{"compound": "dicesium molybdate", "space_group": "C2/m, No. 12", "measured": "Cs2MoO4 (orthorhombic, Pnma): density = 4.36 g/cm³ (ceramic, 298 K, theoretical density from X-ray lattice parameters, powder XRD)", "method": "GGA-PBE", "crystal density [g/cc]": 4.14, "cohesive energy (E_coh) [eV atom⁻¹]": 5.03}
{"compound": "K₂NaIrF₆", "space_group": "Fm3̄m, No. 225", "method": "r²SCAN", "crystal density [g/cc]": 4.60, "energy relative to competing phases [meV/atom]": -10, "cohesive energy (E_coh) [eV atom⁻¹]": 4.05}
{"compound": "V₃Os₅Si", "space_group": "P6̄, No. 174", "method": "r²SCAN", "crystal density [g/cc]": 15.31, "energy relative to competing phases [meV/atom]": 233, "cohesive energy (E_coh) [eV atom⁻¹]": 6.70, "electronic density of states at the Fermi level N(EF) [per eV per atom]": 0.69}
{"compound": "thallium tetrathiophosphate", "space_group": "P6₃, No. 173", "measured": "Tl3PS4 (K3PS4 type, Pnma): density = 6.04 g/cm³ (X-ray density, X-ray diffraction)", "method": "r²SCAN", "crystal density [g/cc]": 5.32, "energy relative to competing phases [meV/atom]": 19, "cohesive energy (E_coh) [eV atom⁻¹]": 3.19}
{"compound": "Tl₃Al₂F₉", "space_group": "R3m, No. 160", "method": "r²SCAN", "crystal density [g/cc]": 6.26, "energy relative to competing phases [meV/atom]": 23, "cohesive energy (E_coh) [eV atom⁻¹]": 4.57}
{"compound": "Li₃Ni₂TaO₆", "space_group": "Fddd, No. 70", "method": "r2SCAN+U", "crystal density [g/cc]": 6.22, "energy relative to competing phases [meV/atom]": 19}
{"compound": "Co₅Zn", "space_group": "P3̄m1, No. 164", "method": "r²SCAN", "crystal density [g/cc]": 8.83, "cohesive energy (E_coh) [eV atom⁻¹]": 4.16, "electronic density of states at the Fermi level N(EF) [per eV per atom]": 0.91}
{"compound": "RbAgTa₂O₆", "space_group": "R3, No. 146", "method": "r²SCAN", "crystal density [g/cc]": 6.51, "energy relative to competing phases [meV/atom]": 35, "cohesive energy (E_coh) [eV atom⁻¹]": 6.14}
{"compound": "KCuAgAs4", "space_group": "F222", "method": "r²SCAN", "crystal density [g/cc]": 5.16, "energy relative to competing phases [meV/atom]": 66, "cohesive energy (E_coh) [eV atom⁻¹]": 2.89, "electronic density of states at the Fermi level N(EF) [per eV per atom]": 0.25}
{"compound": "LaMgSb", "space_group": "I4/mmm, No. 139", "method": "r²SCAN", "crystal density [g/cc]": 5.59, "energy relative to competing phases [meV/atom]": 69, "electronic density of states at the Fermi level N(EF) [per eV per atom]": 0.38}
{"compound": "CdTe2", "space_group": "Pa-3", "method": "r2SCAN+rVV10", "crystal density [g/cc]": 6.61, "energy relative to competing phases [meV/atom]": 39, "cohesive energy (E_coh) [eV atom⁻¹]": 2.42}
{"compound": "Fe₅Al₃O₁₂", "space_group": "P1, No. 1", "method": "GGA-PBE", "crystal density [g/cc]": 4.71, "energy relative to competing phases [meV/atom]": 74, "cohesive energy (E_coh) [eV atom⁻¹]": 5.46}
{"compound": "bismuth orthoborate", "space_group": "R3̄c, No. 167", "method": "r2SCAN+rVV10", "crystal density [g/cc]": 6.89, "cohesive energy (E_coh) [eV atom⁻¹]": 5.49}
{"compound": "MoSI", "space_group": "F4̄3m, No. 216", "method": "r2SCAN+D4", "crystal density [g/cc]": 6.01, "energy relative to competing phases [meV/atom]": -20}
{"compound": "CsFe2F6", "space_group": "Fd-3m", "method": "GGA-PBE", "crystal density [g/cc]": 3.96, "energy relative to competing phases [meV/atom]": -53, "cohesive energy (E_coh) [eV atom⁻¹]": 4.29, "electronic density of states at the Fermi level N(EF) [per eV per atom]": 0.56}
{"compound": "Mo₃B", "space_group": "Cmcm, No. 63", "method": "r²SCAN", "crystal density [g/cc]": 9.43, "energy relative to competing phases [meV/atom]": 79, "cohesive energy (E_coh) [eV atom⁻¹]": 5.95, "electronic density of states at the Fermi level N(EF) [per eV per atom]": 0.62}
{"compound": "MoRuAs₂", "space_group": "P2₁/m, No. 11", "method": "r²SCAN", "crystal density [g/cc]": 9.09, "cohesive energy (E_coh) [eV atom⁻¹]": 4.66, "electronic density of states at the Fermi level N(EF) [per eV per atom]": 0.64}
{"compound": "Ag2CaTiO4", "space_group": "Pnnm", "method": "GGA-PBE", "crystal density [g/cc]": 5.32, "energy relative to competing phases [meV/atom]": 53, "cohesive energy (E_coh) [eV atom⁻¹]": 5.04}
{"compound": "vacancy-ordered double perovskite rubidium hexabromotellurate(IV)", "method": "r2SCAN+rVV10", "crystal density [g/cc]": 4.22, "energy relative to competing phases [meV/atom]": -82, "cohesive energy (E_coh) [eV atom⁻¹]": 2.64}
{"compound": "CsMn₂Be₂As₃", "space_group": "Pmma, No. 51", "method": "r2SCAN+rVV10", "crystal density [g/cc]": 4.82, "energy relative to competing phases [meV/atom]": 31, "cohesive energy (E_coh) [eV atom⁻¹]": 3.52}
{"compound": "KMg4P3", "space_group": "R-3m", "method": "r²SCAN", "crystal density [g/cc]": 2.05, "energy relative to competing phases [meV/atom]": 26, "cohesive energy (E_coh) [eV atom⁻¹]": 3.02}
{"compound": "SrRhSn₂", "space_group": "Cmcm, No. 63", "method": "GGA-PBE", "crystal density [g/cc]": 7.13, "energy relative to competing phases [meV/atom]": -42, "cohesive energy (E_coh) [eV atom⁻¹]": 4.05, "electronic density of states at the Fermi level N(EF) [per eV per atom]": 0.47}
{"compound": "Mn₂FeTiO₆", "space_group": "P1, No. 1", "method": "r2SCAN+U", "crystal density [g/cc]": 4.87}
{"compound": "Mn₂Pd₅Ge", "space_group": "P4/mmm, No. 123", "method": "GGA-PBE", "crystal density [g/cc]": 9.87, "cohesive energy (E_coh) [eV atom⁻¹]": 4.07}
{"compound": "Pu₃Rh₉Pb₂B₄", "space_group": "P6/mmm, No. 191", "method": "GGA-PBE", "crystal density [g/cc]": 12.32, "energy relative to competing phases [meV/atom]": 2, "cohesive energy (E_coh) [eV atom⁻¹]": 5.63, "electronic density of states at the Fermi level N(EF) [per eV per atom]": 1.75}
{"compound": "HgMnCl₄", "space_group": "R3̄m, No. 166", "method": "r2SCAN+rVV10", "crystal density [g/cc]": 4.58, "energy relative to competing phases [meV/atom]": 24, "cohesive energy (E_coh) [eV atom⁻¹]": 2.81}
{"compound": "Ra3Pr4O9", "space_group": "R3", "method": "GGA-PBEsol", "crystal density [g/cc]": 7.39}
{"compound": "Cs2MgMnF6", "space_group": "R-3m", "method": "r2SCAN+U", "crystal density [g/cc]": 4.63, "energy relative to competing phases [meV/atom]": 4}
{"compound": "TiFeBe₂Ge", "space_group": "I4/mmm, No. 139", "system": "spin-unpolarized", "method": "r²SCAN", "crystal density [g/cc]": 5.57, "cohesive energy (E_coh) [eV atom⁻¹]": 4.30, "electronic density of states at the Fermi level N(EF) [per eV per atom]": 1.14}
{"compound": "TlRhSnBr₆", "space_group": "P1, No. 1", "method": "vdW-DF-cx", "crystal density [g/cc]": 5.83, "energy relative to competing phases [meV/atom]": 14}
{"compound": "Li₆Zr₂O₇", "space_group": "C2/c, No. 15", "method": "r²SCAN", "crystal density [g/cc]": 3.57, "energy relative to competing phases [meV/atom]": -14, "cohesive energy (E_coh) [eV atom⁻¹]": 5.49}
{"compound": "cubic rubidium cadmium trifluoride", "space_group": "Pm3̄m, No. 221", "measured": "density = 4.971 g/cm³ (perovskite (cubic), 298 K, X-ray)", "method": "r²SCAN", "crystal density [g/cc]": 4.92, "energy relative to competing phases [meV/atom]": -13, "cohesive energy (E_coh) [eV atom⁻¹]": 3.60}